BaPtBiO6 (space group P312, No. 149) | r²SCAN | a-axis lattice constant 5.446 angstrom | lattice parameter c 5.763 angstrom
CoNi3Cu4 (space group P4mm, No. 99), neutral Co-site vacancy, simulation box of 32 atoms | PBEsol | electronic DOS in a window of about ±0.4 eV centered on the Fermi energy 0.907 states/eV per atom | spin polarization around the Fermi energy -47.63 % | total spin magnetic moment of the cell 10.16 Bohr magnetons | highest spin magnetic moment among all atomic sites 1.745 Bohr magnetons
FeTa2O6 (ferrous tantalate) (space group C2/m, No. 12), neutral O-site vacancy (next to 1 Ta), supercell size: 36 atoms, reference: pure elements | MS-PBEl (remark: doubtful: it includes the strain energy of another functional's geometry) | E_form 6.07 eV
Pd2Ga2Al (space group P-3m1) | r2SCAN+rVV10 | calculated electronic band gap 0.00 eV
MgAcReO6(11-20) slab (space group P312, No. 149), 7.9 Å thick | HSE06 | electron affinity (EA) 5.06 eV
MnCoAlB2 (space group Amm2), (010) surface, 7.2 Å film | HSEsol (remark: doubtful: it includes the strain energy of another functional's geometry) | surface energy per unit area 1.88 J m⁻²
BeY3CrS7 (space group P63), neutral Cu interstitial, 24-atom cell | r²SCAN (remark: not the ground state) | calculated largest energy gap near the Fermi level 0.971 eV | calculated E_LUMO − E_HOMO 0.000 eV
Zr2NiCu (space group P21/m), (001) surface, 11.9 Å film | r²SCAN | electronic DOS in a window of about ±0.2 eV centered on the Fermi energy 0.893 states/eV per atom
ordered Mg0.5Hg0.5Se (space group Pna2_1, No. 33) | LDA (remark: doubtful: it includes the strain energy of another functional's geometry) | E_f -0.69 eV atom⁻¹
TiMo2TaSe8 (space group Pmm2, No. 25), Bi at the Mo position (site 2 of 2), substitution level 1/8 | r²SCAN (remark: doubtful: it includes the strain energy of another functional's geometry) | ΔE_sub 2.81 eV
M-type gadolinium orthotantalate (space group C2/c, No. 15), Rh at the Ta position, substitution level 1/4 | HSE06 (remark: doubtful) | calculated largest energy gap near the Fermi level 1.664 eV
Mg3Y3PtCuZn (space group P3, No. 143) | PBEsol | electronic DOS in a window of about ±0.4 eV centered on the Fermi energy 0.778 states/eV per atom
Ca2Pd3AuAs4 (space group P-4m2, No. 115), neutral As-site vacancy (site 3 of 3), simulation box of 40 atoms | LDA | electronic DOS in a window of about ±0.4 eV centered on the Fermi energy 0.431 states/eV per atom
Pt6Ni5Si(010) slab (space group Cmmm, No. 65), 17.3 Å thick | PBEsol | electronic DOS in a window of about ±0.2 eV centered on the Fermi energy 1.357 states/eV per atom | spin polarization around the Fermi energy -39.14 % | highest spin magnetic moment among all atomic sites 0.731 Bohr magnetons
ordered Zn0.25Cd0.75S0.25Te0.75 (space group R3m, No. 160) | SCAN (remark: doubtful: it includes the strain energy of another functional's geometry) | E_f -0.52 eV atom⁻¹
CsRbHOCl (space group Cm, No. 8) | HSEsol | calculated largest energy gap near the Fermi level 4.603 eV | calculated E_LUMO − E_HOMO 4.603 eV